First-principles data

[r²SCAN+rVV10] Si(100)-(2×1):H with one H per dimer atom, reaction Mo(C6H6)2 → Mo(C6H6)* + C6H6, 1.18 nm² supercell (remark: this method missed its lab check on barriers; a lower path may exist; other bonds change too; the saddle covers only part of the step): activation barrier (from the adsorbed state) = 1.67 eV
[rev-vdW-DF2//r²SCAN+rVV10] adsorbate-free TiN(100), etch step *NH + HCl(g) → Cl (on 1 Ti) + *NH-H (HCl splitting its H-Cl bond; once the site has reacted with 1 HCl), 1.16 nm² surface cell (remark: not checked against measurements; a barrierless path may exist): activation barrier (from the adsorbed state) = 0.50 eV, transition-state energy (relative to the separated reactants) = -0.04 eV, reverse barrier = 0.41 eV
[HSE06-D3(BJ)//r²SCAN+rVV10] α-cristobalite SiO2(101) with 4.9 single silanols per nm², reaction O-HfI3* + H2S → O-HfI2(SH)* + HI (co-reactant's ligand exchange; following O-H* + HfI4 → O-HfI3* + HI; the grafted Hf is bonded to one O and one OH of the surface), 1.63 nm² cell (remark: r2SCAN+rVV10 missed its lab check on barriers): activation barrier (from the adsorbed state) = 0.95 eV, transition-state energy (relative to the separated reactants) = 0.35 eV, reverse barrier (from the adsorbed products) = 0.22 eV, overall barrier (largest rise from any state to a later one, desorption included) = 1.18 eV
[HSE06-D3(BJ)//r²SCAN+rVV10] a-HfO2 with a surface OH coverage of 6.7 per nm², reaction SnCl4 → SnCl3* + Cl*, 1.19 nm² supercell (remark: r2SCAN+rVV10 missed its lab check on barriers; one patch of a glass that a learned potential made): activation barrier (from the adsorbed state) = 0.90 eV, transition-state energy (relative to the separated reactants) = -1.39 eV
[r²SCAN+rVV10] Si0.5Ge0.5(100)-(2×1), with one Cl on each dimer atom, etch step (*Ge)SiCl3 → *GeCl + SiCl2(g) (SiCl2 leaving; once the site has reacted with 2 Cl2), at the Si that starts bonded to Cl at 2.07, Cl at 2.07, Cl at 2.08, Cl at 2.69 and Ge at 2.55 Å, whose 2.07 Å bond breaks, whose 2.55 Å bond breaks, 1.22 nm² cell (remark: this method missed its lab check on barriers; includes the strain of a crowded layer; one random arrangement of the alloy): activation barrier = 1.16 eV
[r²SCAN+rVV10] hydroxylated hexagonal La2O3(0001), with 10.0 OH per nm², reaction O-H* + SiMe3(NMe2) → O-SiMe3* + HNMe2 (SiMe3(NMe2) = (dimethylamino)trimethylsilane), 1.20 nm² cell (remark: this method missed its lab check on barriers; the slab has a lower form; the surface has many forms, and lower ones may exist): activation barrier (from the adsorbed state) = 1.01 eV, transition-state energy (relative to the separated reactants) = 0.22 eV
[r²SCAN+rVV10] otherwise H-covered Ge(001)-2×1, reaction H2S(g) → SH* + H* (dissociative adsorption) at the two atoms of one dimer (bare Ge and bare Ge), 2.56 nm² cell (remark: this method missed its lab check on barriers): activation barrier (from the adsorbed state) = 0.20 eV, transition-state energy (relative to the separated reactants) = -0.47 eV, reverse barrier = 1.41 eV
[HSE06-D3(BJ)//r²SCAN+rVV10] otherwise H-terminated Ge(110), reaction CH3* + H* → CH4(g) (recombinative desorption) at two bonded surface atoms (Ge-CH3 and Sn-H), 1.36 nm² surface cell (remark: r2SCAN+rVV10 missed its lab check on barriers; a higher saddle may lie on the way; the surface rearranged as it relaxed): activation barrier = 2.20 eV, reverse barrier (from the adsorbed products) = 1.78 eV
[ωB97M-V//r²SCAN+rVV10] β-Si3N4(0001) with 6.0 OH and 6.0 NH per nm², reaction O-H* + Mo(MeCp)(CO)2(NO) → O-Mo(CO)2(NO)* + MeCpH (Mo(MeCp)(CO)2(NO) = dicarbonyl(methylcyclopentadienyl)(nitrosyl)molybdenum), 1.50 nm² cell (remark: r2SCAN+rVV10 missed its lab check on barriers; a higher saddle may lie on the way; an unconfirmed saddle; the slab has a lower form): activation barrier (from the adsorbed state) = 1.85 eV, transition-state energy (relative to the separated reactants) = 0.97 eV